Compound  Space group  Functional  Remark  Formation energy from the elements [eV per atom]  lab value
CoIr3Sb4S4  R3  SevenNet-0 (machine-learned potential)  -  -0.44  -
SrS2 (strontium disulfide)  I4/mcm  LDA  -  -1.74  -
Li2SiF6  P-31m  HSE  doubtful: it includes the strain energy of another functional's geometry  -3.24  Li2SiF6 (P321): formation enthalpy = -688.9 kcal/mol (298 K)
Ti3In intermetallic  P4/mmm  SOGGA  -  -0.13  -
Ti2NbV3N6  R3  GGA-PBEsol  -  -1.33  -
silver hafnium selenide Ag2HfSe3  Imm2  LDA  -  -0.49  -
AlIn3S2Se4  P1  r²SCAN  -  -0.80  -
W2TiSe4Te2  P3m1  rVV10  -  -0.41  -
CaS2 (calcium disulfide)  C2/c  mBEEF  -  -1.49  -
TiTaW2Mo4 intermetallic  R-3m  r²SCAN  -  -0.14  -
ZrAg5 intermetallic  P-62m  PET-OMAD-S (machine-learned potential)  -  -0.04  -
Mg3Co4Si4  I-43m  HSE  doubtful: it includes the strain energy of another functional's geometry  -0.17  -
YMnIr2Al intermetallic  I-4m2  r²SCAN+rVV10  not the ground state  -0.73  -
hafnium tantalum niobium carbide HfTaNbC3  P-3m1  GGA-PBEsol  -  -0.80  -
zinc cadmium arsenide ZnCd3As8  P-3m1  r²SCAN  -  0.10  -
Ga3AlN3As  P3m1  PET-OMat-S (machine-learned potential)  -  -0.33  -